Computed values

the product complex of the gas-phase abstraction Ti(CH3)2Cp2 + O → Ti(CH2)(CH3)Cp2 + OH, triplet
functional: r2SCAN-D4//ωB97X-D3(BJ)
remark: not checked against measurements
enthalpy at 298 K relative to the separated reactants: -72.3 kJ/mol

reactant complex of the gas-phase protolysis SiH(N(CH3)2)(OH)2 + H2O → Si(N(CH3)2)(OH)3 + H2, singlet spin state
functional: r2SCAN-D4//ωB97X-D3(BJ)
remark: not checked against measurements
enthalpy at 298 K relative to the separated reactants: -31.6 kJ/mol

the product complex of the gas-phase protolysis Mo(CH2CHCH2)Cp(CO)2 + HBr → MoCpBr(CO)2 + CH3CHCH2, singlet
functional: ωB97M-V//ωB97X-D3(BJ)
remark: not checked against measurements
enthalpy at 298 K relative to the separated reactants: -87.9 kJ/mol

reactant adduct in the vapor-phase ligand-exchange step Ta(CH3)2Cl3 + Al(CH3)3 → Ta(CH3)3Cl2 + Al(CH3)2Cl, singlet spin state
functional: PBE0-D3(BJ)//ωB97X-D3(BJ)
remark: not checked against measurements
enthalpy at 298 K relative to the separated reactants: -31.2 kJ/mol

the reactant complex of the gas-phase ligand exchange Si(OCH3)4 + AlCl3 → SiCl(OCH3)3 + Al(CH3O)Cl2, singlet
functional: r2SCAN-D4//ωB97X-D3(BJ)
remark: not checked against measurements
enthalpy at 298 K relative to the separated reactants: -132.7 kJ/mol

product complex of the gas-phase abstraction Rh(EtCp)(CO)2 + O → Rh(cyclo[C(CHCH3)CHCHCHCH])(CO)2 + OH, triplet state
functional: PBE0-D3(BJ)//ωB97X-D3(BJ)
remark: not checked against measurements
enthalpy at 298 K relative to the separated reactants: -134.5 kJ/mol

W(CH3)Br4···Al(CH3)2Br product complex formed by gas-phase ligand exchange between WBr5 and Al(CH3)3, spin multiplicity 2
functional: r2SCAN-D4//ωB97X-D3(BJ)
remark: not checked against measurements; strong spin-orbit coupling is left out
enthalpy at 298 K relative to the separated reactants: -131.6 kJ/mol

product complex of the gas-phase ligand exchange Ir(acac)(CO)2 + TiCl4 → IrCl(CO)2 + Ti(acac)Cl3, singlet; acac: acetylacetonate
functional: ωB97M-V//ωB97X-D3(BJ)
remark: not checked against measurements
enthalpy at 298 K relative to the separated reactants: -95.3 kJ/mol

reactant adduct in the vapor-phase ligand-exchange step ScHBr2 + BH3 → ScH2Br + BH2Br, singlet spin state
functional: r2SCAN-D4//ωB97X-D3(BJ)
remark: not checked against measurements
enthalpy at 298 K relative to the separated reactants: -255.5 kJ/mol

the reactant complex of the gas-phase insertion ScBr3 + SiF2 → Sc(SiBrF2)Br2, singlet
functional: PBE0-D3(BJ)//ωB97X-D3(BJ)
remark: not checked against measurements
enthalpy at 298 K relative to the separated reactants: -113.1 kJ/mol

reactant adduct in the vapor-phase ligand-exchange step Sc(C2H5)2Cl + Zn(C2H5)2 → Sc(C2H5)3 + Zn(C2H5)Cl, singlet spin state
functional: PBE0-D3(BJ)//ωB97X-D3(BJ)
remark: not checked against measurements
enthalpy at 298 K relative to the separated reactants: -106.1 kJ/mol

reactant adduct in the vapor-phase ligand-exchange step WBr5 + SiH2I2 → WBr4I + SiH2BrI, spin multiplicity 2
functional: r2SCAN-D4//ωB97X-D3(BJ)
remark: not checked against measurements; strong spin-orbit coupling is left out
enthalpy at 298 K relative to the separated reactants: 1.3 kJ/mol